InZrTe (P4/nmm, #129) by r2SCAN+SOC → electronic DOS in a window of about ±0.2 eV centered on the Fermi energy 0.652 states/eV per atom